Simulation summary

crystal; symmetry; case; method; remark; result
trigonal SrCd₂PSb; #156; neutral Sb antisite on the Cd site (4-fold site), calculated in a cell of 30 atoms; BLYP; -; density of states within about 0.4 eV of the Fermi level 0.131 states/eV per atom
hexagonal SnSSe; #186; isolated sheet, 1-layer; MS2; doubtful; ionization energy 6.50 eV
trigonal Mo₂SSeTe₂; #156; neutral vacant Te site (site 4 of 4), relative to the pure elements, supercell of 36 atoms; rev-vdW-DF2; -; formation energy 2.04 eV
monoclinic MgNiTe₄; #14; (001) surface plane, t_film = 13.4 Å; DFT-PBEsol; -; "mean distance to the nearest neighbour 2.606 Å; distance between the film's outermost nuclei 11.85 Å; shortest distance between two atoms 2.523 Å"
orthorhombic PtPdSi₂; #26; (010) surface plane, t_film = 6.0 Å; DFT-PBE; -; density of states within about 0.2 eV of the Fermi level 0.501 states/eV per atom
TaW2; Fmmm; (001) surface, 13.5 Å film; DFT-PBEsol; -; "mean distance to the nearest neighbour 2.712 Å; distance between the film's outermost nuclei 11.17 Å; shortest distance between two atoms 2.699 Å"
triclinic Li₉Al₄; #2; -; DFT-PBE; -; formation energy -0.16 eV/atom
Sn4GeSeTe4; R3m; (11-20) surface, 8.7 Å film; DFT-PBEsol; -; surface energy 0.31 J/m2